Calculations on the gas-phase dissociative ionization e⁻ + PtOF2 → PtOF⁺ + F + 2 e⁻ with ωB97M-V//ωB97X-D3(BJ) (remark: not checked against measurements) yield a thermochemical threshold at 0 K of 13.53 eV.
Calculations on the gas-phase ion-pair dissociation e⁻ + CH2F → CH2⁺ + F⁻ + e⁻ with ωB97M-V//ωB97X-D3(BJ) (remark: not checked against measurements) yield a thermochemical threshold at 0 K of 12.11 eV.